Computed values

Compound; System; Functional; Remark; Gibbs free energy of reaction at 25 °C [kJ mol⁻¹]
aqueous-phase reaction of Zn(OH)(OGa(OH)2(H2O))(H2O)2 with H2O2 to give Zn(OH)(OOH)(H2O)2 and Ga(OH)3(H2O); pure water as a continuum only, non-dissociated solutes at 1 mol/L; DLPNO-CCSD(T)/CBS//B3LYP-D4 plus ωB97M-V/SMD solvation; checked against only a few measurements; 65.1